First-principles data

LDA run on ordered Hf₀.₅Zr₀.₂₅Ti₀.₂₅Si₂ (Pm), gallium-on-silicon substitution (site 6 of 8), 1 in 16 finished: ΔE_sub = 0.1 eV
PBE run on orthorhombic TaLaO₄, phosphorus-on-oxygen substitution (site 3 of 4), 1 in 16 finished: ΔE_sub = 6.9 eV
MACE-MPA-0 (machine-learned potential) run on MgAl2S4 (Pnma), Hg substituting for Al (4-fold site), 1 in 8 finished: ΔE_sub = 3.5 eV
PBE run on WMo3S6Se2 (Pmm2), Br substituting for Se, 1 in 4 (remark: doubtful: it includes the strain energy of another functional's geometry) finished: ΔE_sub = 1.2 eV
PBE+D3(BJ) run on ordered PtS₀.₄Se₁.₆ (P3̄m1), bismuth-on-selenium substitution (site 2 of 4), 1 in 32 finished: ΔE_sub = 0.5 eV
PBEsol run on ordered Ga₀.₇₅Al₀.₂₅As₀.₇₅Sb₀.₂₅ (Amm2), lead-on-aluminum substitution, 1 in 4 (remark: doubtful) finished: ΔE_sub = 1.5 eV
PET-OMat-S (machine-learned potential) run on HfZr2N3 (P-3m1), Nb substituting for Zr, 1 in 8 finished: ΔE_sub = 1.6 eV
PBE run on Sc2InGaO6 (R3), Cd substituting for Ga, 1 in 4 finished: ΔE_sub = 3.7 eV
PBEsol run on Al₂YGe₂ (P3̄m1), gallium-on-germanium substitution, 1 in 12 finished: ΔE_sub = 0.1 eV
r2SCAN+SOC run on NbTa₂N₃ (R32), zirconium-on-tantalum substitution, 1 in 8 (remark: doubtful: it includes the strain energy of another functional's geometry) finished: ΔE_sub = -0.2 eV
PET-OMat-S (machine-learned potential) run on Al₄ScYN₆ (Cm), sulfur-on-nitrogen substitution (next to 3 Al and 1 Sc), 1 in 18 finished: ΔE_sub = 1.3 eV
PBE+D3(BJ) run on MgGeN2 (R-3m), S substituting for N, 1 in 14 (remark: doubtful: it includes the strain energy of another functional's geometry) finished: ΔE_sub = 2.6 eV
MACE-MPA-0 (machine-learned potential) run on TiNbInC (P-6m2), B substituting for C, 1 in 8 finished: ΔE_sub = 0.8 eV
PBE+D3(BJ) run on Ga4TeSe3 (P3m1), Br substituting for Se (site 1 of 3), under +2.4% of biaxial strain in the (0001) plane, 1 in 12 (remark: doubtful) finished: ΔE_sub = 0.6 eV
PET-OMat-S (machine-learned potential) run on Al₄CuPt (I422), silver-on-platinum substitution, 1 in 4 finished: ΔE_sub = 2.5 eV
vdW-DF-cx run on ordered InP₀.₅As₀.₂₅Sb₀.₂₅ (P4̄2m), silicon-on-antimony substitution, 1 in 4 (remark: doubtful: it includes the strain energy of another functional's geometry) finished: ΔE_sub = 0.9 eV